C4H3KN2O2S (P2/c, #13)
functional: r2SCAN+rVV10
conduction-band effective mass: 8.40 m_0

TaSBr (F-43m, #216)
functional: r2SCAN meta-GGA
conduction-band effective mass: 2.60 m_0